r²SCAN predicts that La3NiAlSe7 [P63] has a bulk modulus of 50 GPa.

r²SCAN+U gives RbTlFeCrVO5(PO4) [Pnma] a bulk modulus of 45 GPa.

r²SCAN+U predicts that CuMn2InO4 [P-3m1] has a bulk modulus of 126 GPa.

r²SCAN gives Sc3CrC2N2 [P63/mmc] a bulk modulus of 200 GPa.